Crystal; Space group; Case; measured; Functional; Remark; Result
tetragonal ordered Mo0.75W0.25S3; P4; -; -; r²SCAN+D3(BJ); doubtful; orientationally averaged effective hole mass (harmonic average) 2.613 m_e
orthorhombic Ge2N2O(0 1 0); Cmc2_1; 8.8-Å-thick slab; -; HSE06@PBE; -; valence band maximum below the vacuum level 7.47 eV
4H-silver; -; substitutional platinum (PtAg) (site 2 of 2), 1 in every 36 substituted; -; LDA; -; N(E) within ~0.4 eV of E_F 0.293 states/eV per atom
rhombohedral Al2NP(11-20); R3m; 3.4-Å-thick slab; -; HSE06; -; calculated band gap 3.60 eV
trigonal dimolybdenum carbide (Mo2C); P-3m1; (11-20) slab, 7.7-Å-thick slab; -; PBE; -; "mean distance to the closest neighbouring atom 2.069 Å; distance between the top and bottom atomic planes of the slab 6.241 Å; shortest nearest-neighbor distance 2.030 Å"
trigonal ordered Mg0.5Zn0.5O(11-20); P3m1; 8.2-Å-thick slab; -; rigid-ion Morse (force field); -; surface energy per unit area 1.27 J m⁻²
2H-SiC; P63mc; (10-10) surface, 10.7 Å film, hydrogen-capped; -; PBE0@PBE; -; EA 1.56 eV
α-PbO2-type SnO2; Pbcn; (100) surface, 7.1 Å film; -; rigid-ion Morse (force field); -; surface energy per unit area 2.63 J m⁻²
orthorhombic ordered Hf0.25Zr0.75O2; Amm2; nitrogen substitutional on oxygen (NO) (site 2 of 6), dopant: N, 6.25%; -; SCAN; -; "total spin magnetic moment of the cell 1 Bohr magnetons; largest local magnetic moment (spin contribution) 0.497 Bohr magnetons"
wurtzite MgO; P63mc; (11-20) surface, 9.9 Å film; MgO (Fm-3m): electron affinity 1 eV; LDA; -; EA 2.94 eV
orthorhombic Cs2NaTaS4; Fddd; -; -; PBEsol; -; V/N 34.6 Å3/atom
rock-salt lead selenide(1 1 0); -; 6.5-Å-thick slab; -; PBEsol; -; vacuum work function 4.42 eV
cubic BST50 (BaSrTi2O6); Fm-3m; -; -; PBE; -; "ρ 5.449 g/cm3; mean distance to the closest neighbouring atom 2.160 Å; lattice constant a 7.979 Å; average distance between Ti and its 6 nearest neighbours 1.995 Å"
W2Mo2SeS3Te4; -; 2D form; -; revPBE; -; calculated band gap 1.04 eV
SiSn; F-43m; -; -; SevenNet-l3i5 (machine-learned potential); -; V/N 27.9 Å3/atom
HfTiSi4; F222; (110) surface, 8.4 Å film; -; PBEsol; -; surface energy per unit area 2.40 J m⁻²